HSE06 predicts that TaHf2ZrN4 in P2/m (lattice parameters set to ZrTi2TaN4 values) has a N(E) within ~0.2 eV of EF of 0.304 states/eV per atom.

MS2 predicts that AlY2Si3 in Imm2 (remark: doubtful: it includes the strain energy of another functional's geometry) has an E_form of -0.54 eV/atom.